orthorhombic MnNi3Te2Se2 (Cmm2) was studied in LDA (remark: doubtful: it includes the strain energy of another functional's geometry), where its formation energy from the elements equals -0.16 eV atom⁻¹.
A (110)-oriented surface of tetragonal Zr4FeCu3 (P4/mmm) (thickness t = 6.8 Å) was studied in PBEsol, where its surface energy σ equals 1.79 J/m2.